formula & symmetry & case & theory & remark & result \\
\hline
hexagonal PtSi (platinum silicide) & P6$_3$/mmc & - & r2SCAN meta-GGA & - & V$_{zz}$ at the Pt nucleus -13.5 ×10²¹ V/m²; asymmetry parameter η of the Pt EFG tensor 0.00 \\
Au(111) on AlPO4(10−12) (berlinite structure) & - & - & r2SCAN+rVV10 with HSE06 band edges & - & n-type Schottky barrier height 3.60 eV \\
rhombohedral MoGaF$_6$ & R$\bar{3}$ & - & r2SCAN+SOC & - & anisotropy constant K -0.24 MJ/m³; magnetic anisotropy ΔE -0.15 meV per magnetic atom \\
orthorhombic perovskite calcium zirconium sulfide & - & - & HSE06+SOC & - & intrinsic electron or hole concentration at 900 K 4e+14 per cm³ \\
TaN(10$\bar{1}$0) [P$\bar{6}$2m]/hexagonal BeO(10$\bar{1}$0) & - & - & r2SCAN+rVV10 with HSE06 band edges & this method failed a lab check: a barrier's change between two metals on one substrate & n-type Schottky barrier height 4.93 eV; p-type Schottky barrier height 4.66 eV \\
monoclinic NpCe$_2$Na$_3$Se$_6$ & C2/m & - & r2SCAN+rVV10 shifted to the HSE06 gap & - & calculated energy difference ΔE (absorption onset minus band gap) 0.38 eV; photon energy at which the direct absorption coefficient reaches 10 μm⁻¹ 2.94 eV; direct absorption coefficient at 589 nm 0.00 per μm; ideal solar cell efficiency η (thickness L = 0.5 μm, direct absorption) 12.2 % \\
ZnCr1.5Fe0.5O4 & Fd-3m & random alloy & HSE06 hybrid DFT & - & calculated bandgap energy 3.46 eV \\
orthorhombic Au$_2$AgPt & Cmmm & gold-197 Mössbauer spectra & r2SCAN meta-GGA & - & electric quadrupole splitting at the gold nucleus 1.33 mm/s; V$_{zz}$ at the Au nucleus 11.3 ×10²¹ V/m²; asymmetry parameter η of the Au EFG tensor 0.83 \\